Computed values

a-InGaZnO4 cooled at a rate of 3 × 10¹² K/s, Ga atom (bonded to 4 O at 1.80 to 1.88 Å), undefected host, quenched structure no. 5 / r²SCAN (remark: such values missed their lab check; a learned potential made the glass; the sign means little, as η is near 1) / quadrupole coupling C_Q of ⁷¹Ga: -10.7 MHz / field-gradient asymmetry η: 0.97